{"compound": "pristine wurtzite ZnO(10-10)", "system": "surface Zn atom (bonded to H and 2 O; 0.3 Å above the adsorbate-free surface's top heavy atom) beside reacted Si2H6 (split into H4Si2 (on O and Zn) and 2 × H (on Zn)), adsorbed at a surface density of 0.75 × 10¹⁴ per cm²", "method": "r2SCAN ΔSCF on r2SCAN+rVV10 geometries", "remark": "its lab check passed, but had no case like this; other products may be lower", "EB(Zn 2p3/2) − EB(substrate Zn 2p3/2) [eV]": 0.46, "initial-state contribution to the Zn 2p3/2 core-level shift relative to the substrate peak [eV]": 0.54, "final-state relaxation term in BE(Zn 2p3/2) − BE(substrate Zn 2p3/2) [eV]": -0.08}